Calculated properties

Compound	System	Theory	Remark	Segregation energy from the sixth atomic layer to the second atomic layer (a fourfold site), negative if favourable [eV]	Segregation energy from the sixth to the fourth atomic layer, negative if favourable [eV]
clean GaAs(001) β2(2×4)	neutral Ge atom on Ga's site, 2.55 nm² surface cell	RPBE//r2SCAN+rVV10	r2SCAN+rVV10 missed its lab check; includes a rearrangement of the surface	-0.27	-0.18